{"formula": "bare Si(100) slab with p(2×2) dimer buckling", "case": "C atom (bonded to H and 2 C) of intact adsorbed hexafluoroacetylacetone (enol), adsorption density 0.85 nm⁻²", "xc": "PBEsol ΔSCF on r2SCAN+rVV10 geometries", "remark": "not checked against measurements; less sure, as electrons probably drifted into a level that the hole pulls down", "C 1s binding energy shift vs. C bound to H and 2 C in gaseous hexafluoroacetylacetone [eV]": -2.10}
{"formula": "InGaZnO4", "sg": "P2/m, monoclinic", "case": "Zn-on-In antisite defect, Ga and Zn ordered in rows, charge +1, spin 1, on the In site with 6 O at a mean 2.19 Å, about Cs symmetry, nucleus: O with 2 Zn at 2.06 to 2.09 Å and 2 In at 2.19 to 2.24 Å, with the most spin, mean of 2 alike", "xc": "DD-PBE0 on HSE06 geometries", "isotropic part of the ¹⁷O hyperfine tensor [MHz]": -13.8, "¹⁷O anisotropic hfi parameter (A∥ − a)/2 [MHz]": -36.6, "nuclear quadrupole coupling constant of ¹⁷O [MHz]": -8.97, "∫(ρ↑ − ρ↓) dV over the atom's Voronoi cell [electrons]": 0.466}
{"formula": "aqueous oxidation of the Si-Si bond of SiH3-SiH3 (a cluster model of silicon) by H2O2 with F⁻", "case": "3 additional explicit water molecules, 1 M preassociated etchant, stepwise oxidation", "xc": "r2SCAN-D4/SMD//B3LYP-D4", "remark": "this method missed its lab check", "G(reactant complex) − G(separated reactants) at 25 °C [kJ/mol]": 24.5, "G(TS1) − ΣG(isolated reactants) at 25 °C (Si–O bond formation and 2 H transfers) [kJ/mol]": 61.5, "ΔG(INT) vs. separated reactants (adduct, 25 °C) [kJ/mol]": 61.3, "ΔG(TS2) vs. separated reactants (Si–O formation, Si–Si and O–O scission, H transfer, 25 °C) [kJ/mol]": 61.1, "relative Gibbs energy of the post-reaction complex (25 °C, separated reactants as zero) [kJ/mol]": -471.5}
{"formula": "gaseous SiFClI⁺", "case": "cation of: chlorofluoroiodosilyl radical", "xc": "ωB97M-V//ωB97X-D3(BJ)", "GS spin multiplicity": 1}